We ran r2SCAN meta-GGA on Ga4Ir4Ca (No. 139) and found that its shear modulus is 62 GPa and its Young's modulus is 166 GPa.

We ran DFT (PBE) on ilmenite-type lithium metaarsenate and found that its shear modulus is 40 GPa and its Young's modulus is 104 GPa.